Computed values

compound  case  method  remark  result
one Br atom on free-standing monolayer 1H-MoS2 lacking two S atoms, one from each face and as near each other as possible  at the penetration transition state  rev-vdW-DF2 on r²SCAN+rVV10 geometries  bonds of the sheet break open; new bonds form within the sheet  net magnetic moment 1 μ_B
N on O's site with added H near the interface of amorphous Al2O3 on amorphous InGaZn4O7  0.3 Å into the amorphous Al2O3 from interface 1  HSE06 hybrid DFT  one site in one model  total spin magnetic moment (q = -1) 1 μ_B; largest atomic Hirshfeld spin population, on N, charge state -1 0.57 μ_B
V_O near the Al2O3/InP(001) interface (In-terminated InP)  4.6 Å into the amorphous Al2O3 from interface 1, the upper cation-terminated (001) face of InP against Al2O3, at a site bonded to 3 Al  HSE06 hybrid DFT  one site in one model; a charge may be bound only by the small cell  total spin magnetic moment (q = +2) 0.00 μ_B; shortest Al-Al distance across the vacancy in charge state +2 3.39 angstrom
Ga_Al centre near the interface of Al2O3-capped GaN(0001)  GaN(0001)/a-Al2O3, Ga face, interface 1, 2.2 Å into a-Al2O3, site coordinated by 5 O  HSE06 hybrid DFT  one site in one model  total spin magnetic moment (q = 0) 0.00 μ_B; shortest interatomic distance from the Ga atom to a bonded neighbour, O, charge state 0 1.874 angstrom; IAO atomic charge of Ga for the defect in charge state 0 1.14 e